| compound | symmetry | case | functional | remark | result |
|---|---|---|---|---|---|
| Ni2Ge | P63/mmc | biaxial ε∥ = +1%, (0001) plane | PET-OMat-S (machine-learned potential) | without LO-TO splitting | highest zone-center phonon frequency 276 cm-1 |
| Ca4LaYSe6 | C2/m | - | HSE06 | - | calculated band gap 0.0 eV |